Q: What does DFT-r2SCAN give for the (001) ZrGaSe surface in P4/nmm?
A: The surface energy is 0.3 J/m2.

Task: estimate the r2SCAN+rVV10 result for the (201) ordered MgTe0.75Se0.25 surface in P-4m2.
Answer: surface energy 0.6 J/m2

Q: What does r2SCAN+rVV10 give for the (20-23) surface of Tb in P63/mmc?
A: The surface energy is 1.2 J/m2.

Task: estimate the r2SCAN+rVV10 result for the (133) W2Si surface in Fddd.
Answer: surface energy 3.1 J/m2

Task: estimate the r2SCAN+rVV10 result for the (001) IrBaSi surface in P4/nmm.
Answer: surface energy 0.3 J/m2

Q: What does r2SCAN+rVV10 give for the (010) Tl3Ca7O2 surface in Cmmm?
A: The surface energy is 0.8 J/m2.

Q: What does DFT-PBEsol give for the (01-12) Co8NbHf2Sc surface in R3m (nonmagnetic calculation)?
A: The surface energy is 2.7 J/m2.

Task: estimate the r2SCAN+rVV10 result for the (010) Hf2Sr3O7 surface in Ccce.
Answer: surface energy 0.9 J/m2

Q: What does DFT-r2SCAN give for the (0001) surface of La3Rh7Pd2 in R-3m?
A: The surface energy is 1.5 J/m2.

Task: estimate the DFT-r2SCAN result for the (001) surface of CaGa2Se4 in Fddd.
Answer: surface energy 0.4 J/m2

Task: estimate the r2SCAN+rVV10 result for the (110) Li2SiSe3 surface in Cc.
Answer: surface energy 0.4 J/m2

Task: estimate the r2SCAN+rVV10 result for the (11-21) surface of BaCu2SnS4 in P3121 (remark: may be polar).
Answer: surface energy 0.7 J/m2

Task: estimate the r2SCAN+rVV10 result for the (100) ordered Mg0.75Cd0.25S surface in P-43m.
Answer: surface energy 1.0 J/m2

Task: estimate the DFT-r2SCAN result for the (001) NbZrB2 surface in Amm2.
Answer: surface energy 2.3 J/m2

Q: What does DFT-r2SCAN give for the (100) ZnY2BaO5 surface in Pnma?
A: The surface energy is 1.2 J/m2.

Q: What does r2SCAN+rVV10 give for the (20-1) Al2Cu2Se3S surface in C2?
A: The surface energy is 0.7 J/m2.

Task: estimate the DFT-PBEsol result for the (100) ZrLa3O surface in Pm-3m.
Answer: surface energy 1.0 J/m2

Task: estimate the r2SCAN+U result for the (01-12) YCrB2O6 surface in R-3.
Answer: surface energy 1.2 J/m2

Q: What does r2SCAN+rVV10 give for the (111) SnIn2 surface in C2/m (remark: perhaps lowered by a distortion)?
A: The surface energy is 0.5 J/m2.

Q: What does DFT-r2SCAN give for the (103) surface of Hf4AlP in I422?
A: The surface energy is 2.3 J/m2.

Q: What does DFT-r2SCAN give for the (211) Pt7Mn surface in Fm-3m?
A: The surface energy is 2.0 J/m2.

Task: estimate the DFT-r2SCAN result for the (11-21) Al5W surface in P6_322.
Answer: surface energy 1.8 J/m2

Task: estimate the DFT-r2SCAN result for the (001) BiPd2Ba surface in Pmmn.
Answer: surface energy 0.5 J/m2

Task: estimate the DFT-r2SCAN result for the (111) surface of A15 Zr3Au in Pm-3n.
Answer: surface energy 1.9 J/m2

Task: estimate the DFT-r2SCAN result for the (114) ZnNi3Sc3 surface in Cmcm (nonmagnetic calculation).
Answer: surface energy 1.6 J/m2

Task: estimate the r2SCAN+rVV10 result for the (11-2) surface of Ba2SiTe4 in P21/m.
Answer: surface energy 0.4 J/m2

Q: What does DFT-r2SCAN give for the (110) sillenite-type bismuth silicon oxide surface?
A: The surface energy is 0.6 J/m2.

Q: What does DFT-r2SCAN give for the (11-28) ZnCa2Ge3 surface in P6_3/mmc?
A: The surface energy is 0.8 J/m2.

Task: estimate the DFT-r2SCAN result for the (210) surface of luzonite-type InGa3P4 in P-43m (remark: may be polar).
Answer: surface energy 1.1 J/m2

Q: What does r2SCAN+rVV10 give for the (102) BeHg3S4 surface in I-42m?
A: The surface energy is 0.4 J/m2.

Q: What does DFT-r2SCAN give for the (001) Al2Ir2La surface in P4/nmm?
A: The surface energy is 1.5 J/m2.

Task: estimate the DFT-r2SCAN result for the (001) Zr2Na5F13 surface in C2/m.
Answer: surface energy 0.5 J/m2